Compound, Symmetry, Functional, Result
Ir2In5, C2/c, r²SCAN, formation energy per atom -0.3 eV atom⁻¹
In2ZnCu5, P4/mmm, r²SCAN, incompressibility 122 GPa